formula	space group	case	theory	remark	result
Ca(OH)Cl	P63mc	interstitial Cl (Cl(i))	r²SCAN with HSE06 band edges	-	(+1/0) CTL above the VBM 1.84 eV; (+1/0) CTL below the CBM 5.06 eV; (0/-1) CTL above the VBM 2.21 eV; (0/-1) CTL below the CBM 4.68 eV
LiTa3O8	C2/c	Ti on Ta's site, site 8f at 0.24 0.09 0.75	r²SCAN with HSE06 band edges	-	ZPL energy for electron capture by the 0 charge state 3.93 eV; reorganisation energy λ for electron capture by a centre of charge 0 1.31 eV; average vibrational quantum for electron capture by a centre of charge 0 61 meV; lower-bound Huang-Rhys factor for capture of an electron by the defect with charge 0 21.6; classical energy barrier to non-radiative electron capture by the defect in charge state 0 1.31 eV; peak photon energy emitted if electron capture by the 0 charge state is radiative 2.62 eV
monoclinic ZrO2	P21/c	substitutional Y on the Zr site complexed with substitutional C on the O site (Y(Zr)–C(O))	DFT-HSE06	C_O–Y_Zr(+5) may not be converged; shallow levels aren't counted	highest stable charge state 5 e
tetragonal zircon BiVO4	I41/amd	interstitial V	r²SCAN with HSE06 band edges	further charges may be stable	(+5/+4) CTL above the VBM 1.46 eV; (+5/+4) CTL below the CBM 2.28 eV; (+4/+3) CTL above the VBM 1.75 eV; (+4/+3) CTL below the CBM 1.99 eV; (+3/+2) CTL above the VBM 2.32 eV; (+3/+2) CTL below the CBM 1.42 eV
P2Se2O9	Cc	neutral P vacancy (V(P)), Wyckoff position 4a at (0.07, 0.19, 0.58), P-rich limit	DFT-r2SCAN	-	defect formation energy 9.22 eV
β-Si3N4	-	antisite Si on the N sublattice complexed with substitutional Ge on the Si site (Si(N)–Ge(Si))	DFT-HSE06	Ge_Si–Si_N(+1) can rearrange into a lower defect; the host may rearrange around Ge_Si–Si_N(+1); Ge_Si–Si_N(0) can rearrange into a lower defect; Ge_Si–Si_N can rearrange into a lower defect	metastable (+1/0) CTL above the VBM 2.56 eV; metastable (+1/0) CTL below the CBM 3.21 eV
Hf7ZrO16	P-1	interstitial Zr (Zr(i))	DFT-HSE06	further charges may be stable	(+4/+3) CTL above the VBM 3.00 eV; (+4/+3) CTL below the CBM 2.59 eV; (+3/+2) CTL above the VBM 3.67 eV; (+3/+2) CTL below the CBM 1.91 eV; (+2/+1) CTL above the VBM 4.17 eV; (+2/+1) CTL below the CBM 1.42 eV
(101) weberite-type La3TaO7 surface	Cmcm	top layer a half layer of O, then O and O, from the bulk band edges	DFT-HSE06	-	E_vac − E_VBM 6.70 eV